Simulation summary

According to r2SCAN+rVV10, I-42d AgGaS2(101) on P-4m2 InGaAs2(100) [zincblende (110)], fit 4 has a work of separation W_sep of 0.861 J/m², a minimum atom–atom distance between film and substrate of 2.47 angstrom and a dipole-induced potential shift at the interface of 0.453 eV.
At the r2SCAN+rVV10 with HSE06 band edges level, a Pm-3m TbMg (111)/C2/c CaGa4O7 (100) stack (remark: this method failed a lab check: a barrier's change between two metals on one substrate; 4f levels left out) shows a barrier height Φ_Bn of -0.0528 eV and a barrier height Φ_Bp of 4.54 eV.
At the r2SCAN+rVV10 with HSE06 band edges level, Fm-3m Au(111) on Pm-3m Mg3NF3(100), fit 2 (remark: this method failed a lab check: a barrier's change between two metals on one substrate) shows a barrier height Φ_Bn of 3.20 eV and a barrier height Φ_Bp of 2.28 eV.
At the r2SCAN+rVV10 level, P4/nmm NdOCl(001) on Fd-3m Si(100), fit 4 shows a work of separation W_sep of 0.312 J/m², a minimum atom–atom distance between film and substrate of 2.50 angstrom and a dipole-induced potential shift at the interface of -0.301 eV.